MoO2Br2* dissociation to MoOBr2* + O* on H/Mo(110) with 10.7 H atoms/nm², simulation cell of 1.12 nm² in the surface plane | harmonic transition-state theory on RPBE//rev-vdW-DF2 (remark: it may split as it lands; the layer rearranges into a higher form than its reference, and a lower one may exist; may be too fast, as any rise to the separated fragments isn't counted) | log10 of the forward rate constant in s⁻¹ (200 °C) 7.6 | log10 of the forward rate constant in s⁻¹ (300 °C) 8.5 | log10 of the forward rate constant in s⁻¹ (400 °C) 9.2
the reaction Ru(PhEt)(chd)* + O* → Ru(cyclo[C(CH2CH2)CHCHCHCHCH])(chd)* + OH* on Ru(10-15), PhEt: ethylbenzene, chd: 1,3-cyclohexadiene | harmonic transition-state theory on optB88-vdW//rev-vdW-DF2 (remark: the same calculation in rev-vdW-DF2 missed its lab check on barriers; a bond is so stretched that an adsorbate may be little more than its pieces; the barrier may be far too high, as the path may not begin at the reactant's lowest pose) | log10 of the forward rate constant in s⁻¹ (200 °C, per site at unit coverages) -7.2 | log10 of the forward rate constant in s⁻¹ (300 °C, per site at unit coverages) -3.9 | log10 of the forward rate constant in s⁻¹ (400 °C, per site at unit coverages) -1.5 | log10 of the backward rate constant in s⁻¹ (300 °C, per site at unit coverages) -0.3